[r2SCAN] LiRhTl2 [Cmcm]: cell volume per atom = 20 Å^3/atom
[PBE] cubic LiRhO2: cell volume per atom = 10 Å^3/atom
[r2SCAN+U] MnHfO3 [R-3c]: largest local moment = 4.08 Bohr magnetons, saturation magnetization = 0.00 T, lowest energy among non-FM spin configurations, referenced to FM = -7.8 meV per magnetic atom
[r2SCAN] CdSbO2Cl [P21/c]: calculated energy band gap = 2.4 eV
[HSE06] As2I4 [P-1]: calculated energy band gap = 2.1 eV
[r2SCAN+rVV10] Ta2AsTe [R-3m]: mass per unit volume = 11.26 g/cm³, cohesive energy = 5.97 eV atom⁻¹, total DOS at the Fermi energy = 0.17 per eV per atom
[r2SCAN+U] NiMnCl4 [Fdd2]: largest altermagnetic splitting between spin-up and spin-down bands = 0.35 eV, average altermagnetic spin splitting = 0.062 eV, energy by which the lowest altermagnetic ordering is favored over its best non-AM competitor = 17.1 meV per magnetic atom
[r2SCAN] LiYbAlF6 [P-31c]: mass per unit volume = 4.96 g/cm³, ΔE vs. competing phases = -6 meV atom⁻¹, cohesive energy = 5.17 eV atom⁻¹
[PBE0] α-LiAlO2 [R-3m]: calculated energy band gap = 9.2 eV
[r2SCAN+rVV10] PdBrCl [R-3]: mass per unit volume = 4.94 g/cm³, ΔE vs. competing phases = 9 meV atom⁻¹, cohesive energy = 2.96 eV atom⁻¹
[r2SCAN] Gd2CrO6 [I-42m]: cell volume per atom = 14 Å^3/atom
[r2SCAN+rVV10] CsInI3 [Pm-3m]: mass per unit volume = 4.74 g/cm³, ΔE vs. competing phases = 21 meV atom⁻¹, cohesive energy = 2.64 eV atom⁻¹, total DOS at the Fermi energy = 0.22 per eV per atom